[PBE0@PBE] LaYO3 (space group P3m1), at 5 GPa: calculated minimum direct energy gap = 6.962 eV
[DFT (PBEsol)] Pb₂HfZrO₆ (space group R3m, rhombohedral), -0.5% uniaxial deformation along [112̄0]: average volume per atom = 14.3 Å^3/atom
[rev-vdW-DF2] SiC (space group P6̄m2, hexagonal), +1.2% equibiaxial strain in (0001): lattice constant a = 3.134 Å, cell parameter along the c axis = 6.626 Å, mass density = 2.362 g cm⁻³, mean distance to the closest neighbouring atom = 1.810 Å, shortest C–neighbor distance in the first coordination shell = 1.810 Å, longest C bond length in the first coordination shell = 1.810 Å [measured: unstrained SiC (4-layer polytype, P63mc): density 3.19 g/cm³ (ceramic, sintered, mixed 4H/6H, powder with 0.22 wt% O)]
[PBE+U] Sr₄VMo₂O₁₂ (space group P1̄, triclinic): formation energy = -2.79 eV/atom